DFT results

| Crystal | Space group | Case | Theory | Remark | Result | experiment |
|---|---|---|---|---|---|---|
| tetragonal GeSi₄C₅ | I4̄ | - | PET-OMAD-S (machine-learned potential) | without LO-TO splitting | ω_max(Γ) 837 cm-1 | - |
| rhombohedral Al₅P₂AsSb₂ | R3m | -1% biaxial strain parallel to (0001) | r²SCAN | - | out-of-plane strain normal to (0001) 0.493 % | - |
| Ti2AuAgAl2 | P-6m2 | - | SCAN+rVV10 | - | enthalpy of formation -0.5 eV/atom | - |
| monoclinic MgZnP | C2/m | - | mBEEF | - | cell volume per atom 18 Å³/atom | - |
| orthorhombic Cu₂InGaSe₂S₂ | Fmm2 | -2.25% uniaxial deformation along [010], cell otherwise fixed | r²SCAN | - | average nearest-neighbor distance 2.334 Å; minimum first-shell distance around Se 2.397 Å; longest Se–X distance (X = first-shell neighbor) 2.570 Å | - |
| hexagonal TaNi₆Ga | P6̄m2 | - | r²SCAN | - | density 10.85 g/cm3; average nearest-neighbor distance 2.495 Å; a 5.081 Å; lattice parameter c 4.128 Å; average nearest-neighbor distance at the 12-coordinate Ga site 2.542 Å | - |
| tetragonal BaCa₂Zn | P4/mmm | - | DFT-LDA | - | DOS within ~0.2 eV of EF 1.113 states/eV per atom; mean Fermi velocity ⟨vF⟩ 2.696 10⁵ m/s | - |
| AgAlCOCl4 | P-1 | - | r²SCAN+rVV10 | - | calculated band-gap energy 4.5 eV | - |
| tetragonal Cd₂PtAg | P4/mmm | lattice parameters set to Mg₂PtAg values | r²SCAN | - | DOS within ~0.2 eV of EF 0.346 states/eV per atom; direction-averaged Drude plasma frequency 7.674 eV; free-carrier plasma energy in the ab plane 7.359 eV; unscreened plasma frequency along c 8.268 eV; orientationally averaged ρλ figure of merit 9.721 10⁻¹⁶ Ω m²; ab-plane ρ × λ 9.851 10⁻¹⁶ Ω m² | - |
| hexagonal WSi₂ | P6₂22 | +1.6% axial strain in the [112̄0] direction | N12 | - | frequency of the lowest Γ-point optical mode (negative values denote imaginary frequencies) 135.6 cm-1 | - |
| cubic MgIn₃ | Pm3̄m | - | HSE | - | cell volume per atom 25 Å³/atom | - |
| tetragonal Ga₂TeSe | P4mm | - | GGA-PBEsol | - | cell volume per atom 23 Å³/atom | - |
| In3Al2As5 | R3m | +4.5% uniaxial strain along [0001] | GW (G0W0@r²SCAN) | - | calculated band-gap energy 0.6 eV | - |
| Si2CGe | Pmm2 | -0.75% uniaxial strain along [010] | vdW-DF | - | DOS within ~0.2 eV of EF 0.063 states/eV per atom; energy relative to the unstrained structure 0.462 meV per atom; uniaxial stress (+ tensile, − compressive) -1.333 GPa | - |
| rhombohedral Pb₂Zn₄S₅Se | R3m | - | vdW-DF-cx | - | calculated Eg^dir 0.875 eV | - |
| trigonal HgMgS₂ | P3m1 | - | PET-OMAD-S (machine-learned potential) | - | GH 14.79 GPa; Hill-averaged Young's modulus 40.84 GPa; elastic modulus C11 79.10 GPa; elastic modulus C12 51.67 GPa; elastic modulus C13 41.03 GPa; elastic modulus C33 86.77 GPa | - |
| rhombohedral Sr₂RhGa | R3m | - | r²SCAN+SOC | doubtful | mean Fermi velocity ⟨vF⟩ 4.135 10⁵ m/s | - |
| Ca2AuO2Br | R-3m | -4.5% biaxial strain in the (0001) plane, other dimensions held | vdW-DF3-opt2 | - | energy relative to the unstrained structure 41.65 meV per atom; ⟨σ∥⟩ (tension positive) -8.211 GPa | - |
| tetragonal TiPtZn | P4mm | - | r²SCAN | - | enthalpy of formation -0.6 eV/atom | - |
| cubic Sc₃InN₄ | Pm3̄m | 5 GPa | GGA-PBEsol | - | cell volume per atom 11 Å³/atom | - |
| Ca2AuZn3 | R-3m | - | MACE-MPA-0 (machine-learned potential) | - | elastic modulus C44 25.74 GPa; Hill-averaged Poisson ratio 0.300; vL (polycrystal) 3.725 km s⁻¹; transverse acoustic velocity vT in polycrystalline form 1.990 km s⁻¹; ΘD (elastic) 242.3 K | - |
| trigonal ZrSn₂S₃Se₃ | P3m1 | +1% biaxial strain parallel to (0001) | DFT-LDA | - | cell volume per atom 23 Å³/atom | - |
| ramsdellite TiO₂ | Pnma | 10 GPa | GGA-PBEsol | - | calculated band-gap energy 2.6 eV | TiO2 (phase not stated) at ambient pressure: band gap 3.2 eV (pure) |
| monoclinic Hg₄SSe₂Te | C2/m | - | r²SCAN+SOC | - | cell volume per atom 24 Å³/atom | - |
| rhombohedral Sc₂ZnGeO₆ | R3 | +1.8% shear deformation between [112̄0] and [11̄00] | GGA-PBEsol | - | energy relative to the unstrained structure 0.769 meV per atom; shearing stress (τ) 1.274 GPa | - |
| Cu2HgSiSe2Te2 | Fmm2 | - | HSE | - | calculated band-gap energy 0.7 eV | - |
| RhAl | P2/m | - | rev-vdW-DF2 | - | cell volume per atom 14 Å³/atom | - |
| zinc-blende BeS | F-43m | -1% biaxial strain in the (111) plane | r²SCAN | - | energy relative to the unstrained structure 2.281 meV per atom; ⟨σ∥⟩ (tension positive) -2.462 GPa | - |
| tetragonal YZrSn | P4/nmm | - | OFR2 | - | cell volume per atom 26 Å³/atom | - |
| hexagonal Zr₄InO₂Se | P6̄m2 | - | HSE | - | DOS within ~0.2 eV of EF 0.525 states/eV per atom | - |
| rhombohedral MgSnPAs | R3m | - | DFT-LDA | - | enthalpy of formation -0.2 eV/atom | - |
| Ta₂GaC MAX phase | P6₃/mmc | -2.4% biaxial strain parallel to (0001) | r²SCAN | - | DOS within ~0.2 eV of EF 0.329 states/eV per atom; energy relative to the unstrained structure 17.15 meV per atom; ⟨σ∥⟩ (tension positive) -8.571 GPa | - |